We ran ωB97M-V/C-PCM//B3LYP-D4 on wet-chemical oxidation of the Ge-Ge bond in the germanium model cluster GeH2(GeH3)-GeH3 by aqueous H2O2 containing HF (3 further explicit waters, etchant at 1 mol/L, its parts already together, one-step oxidation) (remark: this method missed its lab check; probably too high, as this functional overestimates saddles with a long O-O bond) and found that its Gibbs energy of the transition state relative to the separated reactants (2 Ge-O bonds form, Ge-Ge breaks, O-O breaks and 2 H transfers, 25 °C) is 168.1 kJ/mol.
We ran r2SCAN-D4/SMD//B3LYP-D4 on wet-chemical Si-H bond oxidation by aqueous H2O2 in a Si(SiH3)(SnH3)(OH)-H cluster representing SiGeSn (3 further explicit waters, etchant at 1 mol/L, one-step oxidation) (remark: this method missed its lab check) and found that its Gibbs energy of the transition state relative to the separated reactants (Si-O forms, H-O forms, Si-H breaks and O-O breaks, 25 °C) is 96.0 kJ/mol.
We ran LC-ωPBE-D3(BJ)/SMD//B3LYP-D4 on the aqueous oxidation of the Ge-Ge bond of GeH3-GeH3 (a cluster model of germanium) by peracetic acid (3 further explicit waters, etchant at 1 mol/L, one-step oxidation) (remark: this method missed its lab check) and found that its Gibbs energy of the transition state relative to the separated reactants (2 Ge-O bonds form, Ge-Ge breaks, O-O breaks and H transfer, 25 °C) is 180.1 kJ/mol.